[DFT-HSE06] RbNa2AuO2(001) surface (#58), 10.1 Å thick film: mean nearest-neighbour (NN) spacing = 2.228 Å, separation of the film's two opposite outermost atomic planes = 8.047 Å, minimum interatomic distance = 1.995 Å
[DFT-PBEsol] NbPtCu, (11-20) film, about 9 Å thick, with Mn for the outermost Cu: mean nearest-neighbour (NN) spacing = 2.585 Å, vertical distance between the top and bottom atoms = 7.121 Å, distance from a substituted site to the nearest host atom in the film = 2.601 Å
[DFT-HSE06] rubidium hexabromotellurate(IV) (#87), (101)-oriented surface, 18.6 Å thick film: mean nearest-neighbour (NN) spacing = 2.896 Å, separation of the film's two opposite outermost atomic planes = 15.98 Å, minimum interatomic distance = 2.678 Å
[DFT-PBEsol] ordered CoGa0.8Al0.2(101) surface (#123), 8.3 Å thick film: mean nearest-neighbour (NN) spacing = 2.402 Å, separation of the film's two opposite outermost atomic planes = 7.734 Å, minimum interatomic distance = 2.349 Å
[DFT-r2SCAN] Ti3WNi2(110) surface (#123), 8.7 Å thick film: mean nearest-neighbour (NN) spacing = 2.486 Å, separation of the film's two opposite outermost atomic planes = 6.609 Å, minimum interatomic distance = 2.413 Å
[DFT-r2SCAN] Hf6GaBi2(10-10) surface (#189), 13.1 Å thick film: mean nearest-neighbour (NN) spacing = 2.817 Å, separation of the film's two opposite outermost atomic planes = 11.33 Å, minimum interatomic distance = 2.664 Å
[DFT-r2SCAN] V7Sn (I4/mmm), (100) surface, 8.5 Å film: mean nearest-neighbour (NN) spacing = 2.470 Å, separation of the film's two opposite outermost atomic planes = 7.262 Å, minimum interatomic distance = 2.392 Å
[DFT-r2SCAN] TaSiC2(010) surface (#8), 8.1 Å thick film: mean nearest-neighbour (NN) spacing = 1.890 Å, separation of the film's two opposite outermost atomic planes = 6.743 Å, minimum interatomic distance = 1.794 Å
[DFT-r2SCAN] NiZrP2 (P4/nmm), (100) surface, 7.2 Å film: mean nearest-neighbour (NN) spacing = 2.376 Å, separation of the film's two opposite outermost atomic planes = 5.650 Å, minimum interatomic distance = 2.127 Å
[DFT-r2SCAN] AuCu3 (Pmmm), (110) surface, 8.6 Å film: mean nearest-neighbour (NN) spacing = 2.536 Å, separation of the film's two opposite outermost atomic planes = 6.663 Å, minimum interatomic distance = 2.487 Å
[DFT-r2SCAN] Pd2Cu7(10-10) surface (#162), 7.8 Å thick film: mean nearest-neighbour (NN) spacing = 2.471 Å, separation of the film's two opposite outermost atomic planes = 6.711 Å, minimum interatomic distance = 2.424 Å
[DFT-PBEsol] Mg3Ga, (111)-oriented slab, ca. 12 Å thick, outermost gallium exchanged for yttrium: mean nearest-neighbour (NN) spacing = 3.014 Å, vertical distance between the top and bottom atoms = 11.24 Å, distance from a substituted site to the nearest host atom in the film = 3.120 Å